Calculated properties

compound & system & method & remark & result \\
\hline
a-InGaO (In:Ga = 2:1) & In atom (neighbours O at 2.09, 2.12, 2.16, 2.23 and 2.24 Å; nearest metal Ga at 3.16 Å; 4.3 Å from the defect) at an O vacancy (charge +1; the missing O was bonded to 1 In and 2 Ga; nearest metals Ga at 1.8 Å, Ga at 2.1 Å, In at 2.3 Å, In at 3.1 Å and In at 3.5 Å) & HSE06 on r²SCAN geometries & not checked against measurements; a learned potential made the glass; it may ionize in a larger cell; this method's Ga and In couplings were 30 to 70% too small in two measured radicals; the isotropic part lacks core polarization; this form is never the stable one in HSE06 & isotropic hyperfine parameter a for In-115 108 MHz; ¹¹⁵In A-tensor principal value (smallest by absolute value) 107 MHz; intermediate-magnitude principal value of the ¹¹⁵In hyperfine tensor 107 MHz; largest-magnitude eigenvalue of the In-115 hyperfine matrix 110 MHz \\
amorphous InGaZnO4 of low density (4.75 g/cm³) & O atom (neighbours Ga at 1.81 Å (which has 3 O), Zn at 1.91 Å (4 O), In at 2.08 Å (5 O); 3.01 Å from the defect) at an O vacancy (charge +1; the missing O was bonded to 1 In and 2 Ga; nearest metals In at 1.8 Å, Ga at 1.8 Å, Ga at 2.8 Å, Ga at 3.2 Å and Zn at 3.6 Å) & DFT (r2SCAN) & a learned potential made the glass; this form is never the stable one in HSE06 & s contribution to the local spin moment in the PAW sphere 0.004 electrons; spin-up minus spin-down p occupancy of the atom's PAW sphere 0.050 electrons \\
gaseous Ru(C2H4)(CO)4 & name: tetracarbonyl(ethylene)ruthenium & ωB97X-D3(BJ) & - & q_Hirshfeld(Ru) 0.23 e; ethylene ligand charge (Hirshfeld) -0.16 e; min. signed Hirshfeld charge on one CO ligand -0.06 e; most positive carbonyl ligand charge (Hirshfeld) 0.02 e \\
the gas-phase dissociative electron attachment e⁻ + TeH(CF3) → Te(CF3) + H⁻ & - & B2GP-PLYP-D3(BJ)//ωB97X-D3(BJ) & not checked against measurements & thermodynamic threshold energy at 0 K 2.14 eV \\